Formula; Symmetry; Case; Functional; Electron band mass [m_0]
GaAl4PAs4; R3m; -; GGA-PBE; 0.10
ordered MgS₀.₈₇₅Se₀.₁₂₅; P3m1; ε = +1% along [0001], all other strain components zero; GGA-PBEsol; 0.24
cubic perovskite CsCdF₃; -; -2.4% (001) biaxial strain, out-of-plane dimension fixed; GGA-PBE; 0.41
ordered Ge₀.₂₅Si₀.₇₅O₂; C2; -; RPBE; 0.86
PbGeS₂; Pmc2₁; ε = -1.5% along [100], all other strain components zero; optB88-vdW; 0.62
Pb₆SeTe₅; C2/m; -1.2% biaxial strain parallel to (100); GLLB-SC; 0.16
RbPbI₂Br; Pmmm; -; optB88-vdW; 0.25
ScB2AlN4; P-42m; -; GGA-PBE; 0.55
ordered In₀.₅Al₀.₅P; R3m; lattice parameters set to GaAlP₂ values; DFT-LDA; 0.32
Ba₂ZrTiO₆; P4/mmm; at a pressure of 8 GPa; GGA-PBEsol; 0.64
Mg₂ZnO₃; P3̄m1; -; GGA-PBEsol; 0.30
Sr₂SnS₄; Ama2; +2.4% (010) biaxial strain, out-of-plane dimension fixed; GGA-PBEsol; 0.37